Formula, Space group, Method, Result
SrTeO3, R3m, DFT (r2SCAN), CBM effective mass 0.48 m0
Li2RhIn intermetallic, F-43m, DFT (r2SCAN), solar absorptance of a flat surface 29 %; localised surface plasmon Q factor (−ε_1/ε_2) for 633 nm light 0.91; spectral reflectance at 633 nm 68 %; visible light transmission (VLT) at 10 nm film thickness 36 %; ΔR between polarizations at 633 nm 0 points; intermediate principal plasma energy normalized to the largest 1